DFT results

With HSE06, we obtain for rhombohedral Rb₂U₃NpO₁₂ [R3̄m, No. 166] a calculated smallest valence-to-conduction band separation at the same k-point of 1.94 eV.
With r2SCAN, we obtain for tetragonal SrPdAgGa₂ [I4̄m2, No. 119] a product of resistivity and electron mean free path along the least favourable axis of 15.9 ×10⁻¹⁶ Ω m².
Calculations on orthorhombic PtAgAu₁₄ [Amm2, No. 38] with r2SCAN yield a product of resistivity and electron mean free path along the least favourable axis of 13.4 ×10⁻¹⁶ Ω m².
Calculations on tetragonal Y₃Pd₂ [P4/mbm, No. 127] with r2SCAN yield a main component Vzz of the EFG tensor at Pd of -5.41 ×10²¹ V/m², an EFG asymmetry (Pd) of 0.18, a magnitude of CQ(Pd) of 86.4 MHz and a highest nuclear quadrupole resonance frequency of palladium of 25.7 MHz.
Calculations on PbVOBr4 [C2] with HSE06 yield a calculated Eg of 2.7 eV.
With r2SCAN, we obtain for tetragonal YCu₄Al₈ [I4/mmm, No. 139] a B0 of 114 GPa.
With r2SCAN, we obtain for tetragonal ScRh₅Al₄ [P4/mmm, No. 123] (remark: metallic, and in good metals electrons carry most of the heat) a bulk modulus divided by modulus of rigidity of 2.16, a longitudinal acoustic velocity of 6.33 km s⁻¹, a transverse speed of sound of 3.38 km s⁻¹, a mean sound velocity vm of 3.78 km s⁻¹, a Debye temperature (ΘD) of 468 K and a κ_min of 1.3 W/mK.
Calculations on rhombohedral TiV₇ [R3̄m, No. 166] with r2SCAN yield a main component Vzz of the EFG tensor at Ti of 0.72 ×10²¹ V/m², an EFG asymmetry (Ti) of 0.00, a magnitude of CQ(Ti) of 4.28 MHz and a highest nuclear quadrupole resonance frequency of titanium of 0.918 MHz.
Calculations on orthorhombic TbTmMgS₄ [Imma, No. 74] with r2SCAN yield a NN Mg–S separation of 2.48 Å, a NN Tm–S separation of 2.70 Å and a NN Tb–S separation of 2.74 Å.
With r2SCAN, we obtain for monoclinic ordered LiTe₀.₅S₁.₅ [P2₁/c, No. 14] a bulk modulus divided by modulus of rigidity of 1.36, a longitudinal acoustic velocity of 4.02 km s⁻¹, a transverse speed of sound of 2.45 km s⁻¹, a mean sound velocity vm of 2.71 km s⁻¹, a Debye temperature (ΘD) of 294 K and a κ_min of 0.66 W/mK.
With r2SCAN+rVV10, we obtain for tetragonal Cs₂TeI₄Br₂ [I4/mmm, No. 139] a calculated direct band gap with SOC of 1.66 eV.
Calculations on monoclinic NpTe₂Br₂ [C2/m, No. 12] with r2SCAN+rVV10 yield an electron effective mass along a direction 5° from [101] of 0.39 m_0, an electron effective mass along the b axis of 2.6 m_0 and an electron effective mass along a direction 6° from [101̄] of 10 m_0.